Calculated properties

Q: What does RPBE at r2SCAN's lattice give for interstitial F next to interstitial F in wurtzite GaN (P63mc) (charge -2, Cs symmetry)?
A: The shortest F–Ga bond length at the defect (72-site supercell, single k-point) is 1.946 Å and the F–Ga bond length (2nd shortest at the defect, 72-site supercell, single k-point) is 1.956 Å.